Computed values

| Compound | System | Method | Remark | Quadrupole coupling C_Q of ¹⁷O [MHz] | Field-gradient asymmetry η |
|---|---|---|---|---|---|
| low-density a-InGaZnO4 model with ρ = 4.75 g·cm⁻³ | O atom (bonded to 2 Ga and 1 Zn; 3.98 Å from the defect) at an O vacancy (charge 0; the missing O was bonded to 2 In, 1 Ga and 1 Zn; nearest metals Ga at 2.0 Å, Zn at 2.5 Å, In at 2.6 Å, In at 2.9 Å and Zn at 3.3 Å) | r2SCAN meta-GGA | such values missed their lab check; a learned potential made the glass | 5.26 | 0.59 |